Compound; Symmetry; Case; Functional; Result
Rb2GeBr2I2; I4/mmm, No. 139; -; LAK; hole effective mass (harmonic mean over directions) 0.209 m0
GaSb; Pa-3, No. 205; (111) in-plane biaxial strain of -0.8%; PET-OMAD-S (machine-learned potential); "strain energy 0.935 meV atom⁻¹; average in-plane normal stress (+ tensile, − compressive) -0.719 GPa"